Within r2SCAN, Ni2Pt3 [P-1] is found to have a total magnetic moment per atom of 0.58 μ_B/atom.